DFT results

## trigonal ZrPt$_2$S$_2$Se$_4$ (space group P3m1, no. 156), strained +4.5% in shear between [11-20] and [1-100]
rVV10 results
electronic density of states near the Fermi level (within about 0.2 eV): 0.144 states/eV per atom
strain energy per atom: 7.002 meV/atom
shear stress component: 2.240 GPa

## tetragonal V$_3$Cu$_2$ (space group I4/mmm, no. 139), P = 9 GPa
r2SCAN meta-GGA results
electronic density of states near the Fermi level (within about 0.2 eV): 0.671 states/eV per atom